zinc diarsenide (ZnAs₂) [P2₁/c, No. 14] (at the r2SCAN geometry) was studied in r2SCANh, where its calculated E_gap equals 0.9 eV. Measurements on ZnAs2 (P21/c) find a band gap of 0.92 eV.
ScSI [Pmmn, No. 59] was studied in revPBE+D3 (remark: it relaxed far from the starting structure), where its calculated E_gap equals 1.4 eV.
Ba₂SmInTe₅ [Cmc2₁, No. 36] (r2SCAN+rVV10 optimized structure) was studied in r2SCANh (remark: 4f levels left out), where its calculated E_gap equals 1.5 eV.
Within HSEsol, RbBiGeS₄ [P2₁/c, No. 14] is found to have a calculated E_gap of 2.6 eV. Experimentally, RbBiGeS4 (monoclinic) has a band gap of 2.23 eV.
defect chalcopyrite zinc gallium sulfide [I4̄, No. 82] was studied in PBEsol, where its calculated E_gap equals 2.3 eV.
cotunnite-type lead dibromide was studied in MS2, where its calculated E_gap equals 3.4 eV. Experimentally, it has a band gap of 4.23 eV (from exciton spectrum).
Sm₂Mn₃Sb₄S₁₂ [C2/m, No. 12] was studied in LDA (remark: 4f levels left out), where its calculated E_gap equals 0.3 eV. Experimentally, it has an optical gap of 1.5 eV.
B1 rubidium fluoride was studied in r2SCAN0, where its calculated E_gap equals 8.8 eV. Experiment gives it a band gap of 10.0 eV (approximate value).
calcite (calcium carbonate) was studied in vdW-DF-cx, where its calculated E_gap equals 5.1 eV.
Within PBE+D3, Sb2O5 [C2/c] is found to have a calculated E_gap of 0.7 eV. Experimentally, Sb2O5 (phase not stated) has a band gap of 3.0 eV (anodic passive film on the metal).
forsterite (Mg2SiO4) [Pnma] (on the r2SCAN structure) was studied in HISS, where its calculated E_gap equals 7.8 eV. Experiment gives it a band gap of 8.8 eV (forsterite).
rock-salt lead monoselenide [Fm3̄m, No. 225] (r2SCAN+rVV10 optimized structure) was studied in G₀W₀@r2SCAN, where its calculated E_gap equals 0.9 eV. In experiments on PbSe (Fm-3m), the band gap is 0.26 eV (NaCl type, at L).